{"compound": "SrTiTeO6", "space_group": "#149", "method": "PBE", "net magnetic moment [μB/atom]": 0.00}
{"compound": "Sr5CuF12", "space_group": "#35", "method": "r2SCAN", "formation energy [eV/atom]": -3.78}
{"compound": "YCrO4 (yttrium chromate(V))", "space_group": "#141", "system": "kelvin: 600", "method": "PBEsol+DMFT on the frontier bands at 600 K, paramagnetic", "paramagnet's gap by DMFT on the frontier bands [eV]": 2.5, "paramagnet's lasting local moment along one axis by DMFT on the frontier bands [μB]": 1, "instantaneous local moment along one axis by DMFT on the frontier bands [μB]": 1}
{"compound": "SrBe(CN2)2", "space_group": "I-42d", "method": "G0W0 with the Bethe-Salpeter equation (from r2SCAN)", "energy of the lowest direct exciton by G0W0 and the Bethe-Salpeter equation [eV]": 5.89, "calculated binding energy of the exciton that the optical gap counts [eV]": 1.12}
{"compound": "Mn2O3(OH)", "space_group": "#11", "method": "r2SCAN+U", "largest atomic moment [μB]": 3.27, "magnetisation [T]": 0.00, "lead of parallel spins over the best other order [meV per magnetic atom]": -28}
{"compound": "LuBiO4", "space_group": "#2", "method": "r2SCAN", "density [g/cm³]": 9.45, "cohesive energy [eV/atom]": 5.17}
{"compound": "BaAl2Se2S2", "space_group": "#5", "method": "a fit to the RPA's screening (on r2SCAN's bands)", "inverse range of the screening [Å⁻¹]": 1.19}
{"compound": "NbTe3Br6", "space_group": "P-1", "method": "r2SCAN+rVV10", "net magnetic moment [μB/atom]": 0.00}
{"compound": "CaLu2O4", "space_group": "#62", "method": "DD-r2SCANH with spin-orbit coupling", "calculated band gap [eV]": 6.44}
{"compound": "NbSCl", "space_group": "#160", "system": "gap: HSE06, wavelength: 589, thickness: 500", "method": "r2SCAN with independent particles and HSE06's gap", "spread of the onset of absorption between polarisations [eV]": 0.00, "absorption coefficient at 589 nm [per μm]": 23.26, "limiting solar efficiency of a film 500 nm thick [%]": 27.4, "electronic permittivity by independent particles": 10.21}
{"compound": "Cs3Ag2SnAs3", "space_group": "P-62m", "method": "HSE06", "calculated least direct gap [eV]": 0.51}
{"compound": "NbMn6Ga2Ge4", "space_group": "#191", "method": "r2SCAN", "net magnetic moment [μB/atom]": 0.00}
{"compound": "CsKHfF6", "space_group": "#156", "method": "HSE06", "volume [Å³/atom]": 19.0}
{"compound": "Hg3C2H2", "space_group": "#199", "method": "r2SCAN", "electronic permittivity by r2SCAN": 2.33}
{"compound": "KCaBr3", "space_group": "Cmcm", "method": "r2SCAN+rVV10", "net magnetic moment [μB/atom]": 0.00}
{"compound": "CsCuCl5", "space_group": "#15", "method": "PBE", "density [g/cm³]": 2.65, "energy above competing phases [meV/atom]": 50, "cohesive energy [eV/atom]": 2.45}